DFT results

We ran DFT (r2SCAN) on LaPdGa intermetallic [Pnma, no. 62] and found that its elastic constant (C11) is 110 GPa, its elastic constant (C12) is 53.1 GPa, its elastic constant (C13) is 71.2 GPa, its elastic constant (C22) is 131 GPa, its elastic constant (C23) is 83.2 GPa and its elastic constant (C33) is 103 GPa.
When ordered Mg₀.₅Zn₀.₅S [R3m, no. 160] is calculated with r2SCAN shifted to the HSE06 gap, the onset of direct absorption at 1 per μm is 3.67 eV, the computed onset above band gap is 0.03 eV, the onset of direct absorption at 10 per μm is 4.58 eV, the direct absorption at 589 nm is 0.00 per μm and the efficiency of an ideal solar cell 0.5 μm thick by direct absorption is 0.6 %.
When Ti6VTe2 [P-62m] is calculated with DFT (r2SCAN), the mean Bader charge (Ti) is 0.84 e, the mean Bader charge (V) is -1.66 e and the mean Bader charge (Te) is -1.69 e.
We ran DFT (r2SCAN) on Sr₂NiIr₃Sn₄ intermetallic [P4̄m2, no. 115] and found that its field gradient Vzz (Sr) is 2.47 ×10²¹ V/m², its field gradient's asymmetry (Sr) is 0.54, its quadrupole coupling size (Sr) is 18.2 MHz, its highest NQR line (Sr) is 2.96 MHz, its field gradient Vzz (Ni) is 1.37 ×10²¹ V/m² and its field gradient's asymmetry (Ni) is 0.00.
We ran r2SCAN+rVV10 shifted to the HSE06 gap on Cl₂ORu [Immm, no. 71] and found that its onset of direct absorption at 10 per μm is 2.10 eV and its efficiency of an ideal solar cell 0.5 μm thick by direct absorption is 20.9 %.
When Sc6MnIn2 [P-62m] is calculated with DFT (r2SCAN), the site moments (Mn) is -3.65 μB and the site moments (In) is -0.05 μB.
We ran r2SCAN+rVV10 shifted to the HSE06 gap on ordered Cs₂RbSb₀.₅As₀.₅ [P6̄m2, no. 187] and found that its refractive index at long wavelengths is 2.63, its electronic permittivity is 6.90, its refractive index at 589 nm is 2.55, its birefringence at long wavelengths is 0.068, its birefringence at 589 nm is 1.217 and its onset of direct absorption at 1 per μm is 0.91 eV.
We ran DFT (r2SCAN) on the platinum gallium silicide Pt₈GaSi₂ [C2/m, no. 12] and found that its states at the Fermi level per eV per atom of its element (Pt 5d) is 0.32, its states at the Fermi level per eV per atom of its element (Ga 4s) is 0.069, its states at the Fermi level per eV per atom of its element (Ga 4p) is 0.22 and its states at the Fermi level per eV per atom of its element (Si 3p) is 0.20.
When the sodium copper zirconium sulfide Na₂Cu₂Zr₃S₈ [C2/m, no. 12] is calculated with r2SCAN shifted to the HSE06 gap, the computed onset above band gap is 0.09 eV, the onset of direct absorption at 10 per μm is 2.74 eV, the direct absorption at 589 nm is 2.3 per μm and the efficiency of an ideal solar cell 0.5 μm thick by direct absorption is 25.9 %.
We ran DFT (r2SCAN) on YbPtGa [Pnma] and found that its states at Fermi level with spin-orbit coupling is 1.62 per eV per atom.
When P₂Ra₃S₈ [P3̄m1, no. 164] is calculated with r2SCAN+rVV10, the mean Bader basin volume (Ra) is 30.1 Å³, the mean Bader basin volume (P) is 9.6 Å³ and the mean Bader basin volume (S) is 29.7 Å³.
When the barium gallium nitride Ba₃Ga₃N₅ [C2/c, no. 15] is calculated with DFT (r2SCAN), the electron density of states mass is 0.34 m_e, the effective density of conduction states at 300 K is 5e+18 per cm³, the distance to the next conduction band is 0.37 eV, the hole mass is 2.7 m_e, the hole density of states mass is 2.5 m_e and the effective density of valence states at 300 K is 9.7e+19 per cm³.